## gallium(III) arsenide (GaAs), point defect C_Ga, neutral charge state with 1 unpaired electron
r²SCAN results
minimum principal value of the onsite force-constant tensor Φ_ii of the carbon atom: 7.4 eV/Å²
C self-force constant in the principal direction of intermediate stiffness: 7.4 eV/Å²
maximum principal value of the onsite force-constant tensor Φ_ii of the carbon atom: 8.8 eV/Å²

## β-trisilicon tetranitride [P63/m], point defect C_Si, charge state -2, C relaxed off-center
HSE results
minimum principal value of the onsite force-constant tensor Φ_ii of the carbon atom: 22.5 eV/Å²
C self-force constant in the principal direction of intermediate stiffness: 27.0 eV/Å²
maximum principal value of the onsite force-constant tensor Φ_ii of the carbon atom: 34.1 eV/Å²

## indium(III) arsenide (InAs), point defect C_In, q = +1
r²SCAN results
remark: the host's gap nearly or wholly closes in this functional
isotropic on-site force constant of C: 9.2 eV/Å²

## monoclinic gallia, point defect C_O, three-coordinate oxygen site adjoining two Ga-centered tetrahedra, defect charge +4, carbon displaced on relaxation, akin to a vacancy-interstitial complex
GGA-PBEsol results
remark: rough, as an atom is too loosely held to be harmonic
minimum principal value of the onsite force-constant tensor Φ_ii of the carbon atom: 10.3 eV/Å²
C self-force constant in the principal direction of intermediate stiffness: 39.3 eV/Å²
maximum principal value of the onsite force-constant tensor Φ_ii of the carbon atom: 61.9 eV/Å²